stannite Cu2CdSnS4 (I-42m), Co substituting for Cu, 1 in 8 by r2SCAN meta-GGA (remark: doubtful: the moment doesn't fit the electron count, so bands are partly filled on this k-mesh) => total spin moment per cell 2.192 Bohr magnetons, maximum atom-resolved spin moment 2.117 Bohr magnetons
Mo10Si5P (C2), neutral Si-on-Mo antisite (6-fold site), 32-atom cell by OFR2 => DOS near EF (about ±0.4 eV) 0.709 states/eV per atom
Y6PdBi2 (#189) by HSE06 hybrid DFT (remark: doubtful: it includes the strain energy of another functional's geometry) => E_form -0.8 eV/atom
ordered Zr0.5Ti0.5B2 (#191), (11-20) surface plane, 7.7 Å film by HSE06 hybrid DFT => work function 4.2 eV
PtAu (#65), (100) surface plane, 5.6 Å film by HSEsol (remark: doubtful: it includes the strain energy of another functional's geometry) => E_surf 2.1 J m-2
CaLaAgTe3 (#11) by WC => directional harmonic mean hole mass ⟨1/mh*⟩⁻¹ 0.398 m_0
Fe6PdPt (#123) by PBEsol+DMFT => calculated bandgap energy 0.0 eV
Hf2TiTaN (#123) by r2SCAN meta-GGA => unit cell dimension a 4.476 angstrom, c-axis lattice parameter 4.109 angstrom
BiSeI (#11), isolated sheet, 3 layers by r2SCAN+D3(BJ) => valence band maximum below the vacuum level 6.2 eV; vs lab value: BiSeI (Pnma): ionisation energy = 6.3 eV (approximate; BiOI contamination observed on sample surface)
Zr3FeAl3Si2 (P31m), neutral Fe-on-Si antisite, 27-atom cell, from the pure elements by HSE06 hybrid DFT (remark: doubtful: it includes the strain energy of another functional's geometry) => defect formation energy 2.2 eV
Cs2GeI4 (#139), (100) surface plane, 14.5 Å film by HSEsol => calculated direct gap Eg,dir 1.498 eV
Y3Pd2 (#127), neutral native Y interstitial, 30-atom cell, Pd-rich by PET-OMat-S (machine-learned potential) (remark: doubtful: a label or description may not fit the structure that was computed) => defect formation energy 3.5 eV
RbAu2AsS4 (#23) by DFT (PBEsol) (remark: without LO-TO splitting) => highest-frequency Γ mode without LO–TO splitting 372 cm^-1
AgGaOS (#14), (001) surface plane, 14.6 Å film by HISS => calculated bandgap energy 3.0 eV
TiIr5 (#65), neutral Ir monovacancy (site 3 of 3), 36-atom cell by HSE12s => DOS near EF (about ±0.4 eV) 0.608 states/eV per atom
PtAl8 (#139), Ir dopant on a Pt site, 1 in 8 by DFT (PBEsol) => DOS near EF (about ±0.4 eV) 0.399 states/eV per atom
CuAlSTe (Cc), (010) surface, 15.9 Å film by HSE03 => valence band maximum below the vacuum level 5.8 eV
WCrMn4 (#216), neutral Mn antisite on the W site, 24-atom cell by TM => DOS near EF (about ±0.4 eV) 1.313 states/eV per atom, spin polarization near EF -9.16 %, maximum atom-resolved spin moment 2.654 Bohr magnetons
ZrCo3B2 (#166) by r2SCAN+rVV10+SOC => DOS near EF (about ±0.4 eV) 0.495 states/eV per atom
ZrNb2MoS8 (#156), neutral Mo antisite on the Nb site (site 2 of 2), 36-atom cell, from the pure elements by DFT-LDA (remark: doubtful: it includes the strain energy of another functional's geometry) => defect formation energy 0.6 eV
Hf3Zr2S8Te2, isolated sheet by DFT (PBEsol) => work function 5.1 eV
Pt6In8Si (#148) by r2SCAN meta-GGA => K0 129 GPa
MgCuAgTiS4 (#82) by AM05 => directional harmonic mean hole mass ⟨1/mh*⟩⁻¹ 1.194 m_0, E_mix (ref. MgAg2TiS4 and MgCu2TiS4, both I-4) -1.503 meV/atom, second-order elastic constant C11 84.41 GPa, second-order elastic constant C12 61.20 GPa, second-order elastic constant C13 64.52 GPa, second-order elastic constant C33 83.11 GPa
BiSeBr (P3m1), sheet, 2 layers by HSE06+D3 => mean nearest-neighbor separation 2.906 angstrom, separation of the outermost nuclei along the surface normal 9.979 angstrom, average layer-to-layer distance 6.559 angstrom
Pt5S3Se6Te (#156) by DFT-LDA => DOS near EF (about ±0.4 eV) 0.278 states/eV per atom
Ta2Ru (P4/mmm), (110) surface, 9.0 Å film by HISS+SOC => work function 4.7 eV
In2Se (#194) by HSE12s => DOS near EF (about ±0.4 eV) 0.259 states/eV per atom
Sc2GeTe (#166), neutral Sc antisite on the Ge site, 28-atom cell by HSE12s => DOS near EF (about ±0.4 eV) 0.391 states/eV per atom
Au3TaS4 (#215) by DFT (PBEsol) (remark: doubtful) => static dielectric constant 8
MgZrGa6 (#123), neutral Ga antisite on the Mg site, 32-atom cell, from the pure elements by r2SCAN+rVV10 => defect formation energy 0.9 eV
Ni3AgSn3 (#8) by HISS => DOS near EF (about ±0.2 eV) 0.332 states/eV per atom
TaNbRu5Co (#123), Pt dopant on a Co site, 1 in 4 by BEEF-vdW => DOS near EF (about ±0.4 eV) 1.068 states/eV per atom